Calculated properties

Task: estimate the DFT (LDA) result for the (11-20) surface of CdSnAs2 [R-3m] (6.0 Å film).
Answer: density of states within about 0.2 eV of the Fermi level 0.780 states/eV per atom

Task: estimate the DFT-PBE result for the (11-20) surface of InAu2Bi [P-6m2] (6.6 Å film) (remark: doubtful).
Answer: density of states within about 0.2 eV of the Fermi level 0.567 states/eV per atom

Task: estimate the DFT-PBE result for W3Ag [Cmmm, no. 65].
Answer: density of states within about 0.2 eV of the Fermi level 0.603 states/eV per atom and mean Fermi velocity 5.439 10⁵ m/s

Task: estimate the DFT-PBE result for FeSb2 [Pnnm, no. 58] (remark: doubtful).
Answer: density of states within about 0.2 eV of the Fermi level 0.455 states/eV per atom

Task: estimate the DFT (LDA) result for CoNiSi4 (100) [C2/m, no. 12] (film thickness 18.5 Å).
Answer: density of states within about 0.2 eV of the Fermi level 0.202 states/eV per atom

Task: estimate the revPBE result for WMoSi4 [C2/m, no. 12].
Answer: density of states within about 0.2 eV of the Fermi level 0.083 states/eV per atom

Q: What does DFT-r2SCAN give for Ge2Sn [P-3m1, no. 164]?
A: The density of states within about 0.2 eV of the Fermi level is 0.034 states/eV per atom.

Q: What does DFT-PBE give for LaRhGe3 (100) [I4mm, no. 107] (film thickness 8.9 Å)?
A: The density of states within about 0.2 eV of the Fermi level is 0.505 states/eV per atom.